r2SCAN+U predicts that a (121)-oriented surface of perovskite ErVO₃ (remark: with the H2O split) has an adsorption energy of H2O on a metal or metalloid ion of -1.84 eV and an adsorption energy of H2O on a metal or metalloid ion less that of NH3 of -0.45 eV.